When Ga substituting for V in VSnS2Se2 (P-3m1) (1 in 4) is calculated with r2SCAN+rVV10, the substitutional energy is 1.68 eV.
When the Au<sub>Rh</sub> defect in Ru<sub>2</sub>RhAl<sub>3</sub> (P4/mmm) (1 in 4) is calculated with r2SCAN+rVV10, the substitutional energy is 1.11 eV.